{"compound": "Zr2Ge", "space_group": "I4/mmm", "method": "r²SCAN", "E_form [eV/atom]": -0.75}
{"compound": "Li2NbO2N", "space_group": "C2/c", "method": "r²SCAN", "E_form [eV/atom]": -2.11}
{"compound": "V₄Ru₃Ir", "space_group": "Pmmm, no. 47", "method": "r²SCAN", "E_form [eV/atom]": -0.33}
{"compound": "Cs₃Sc₂NpS₆", "space_group": "C2/m, no. 12", "method": "r²SCAN+rVV10", "E_form [eV/atom]": -1.97}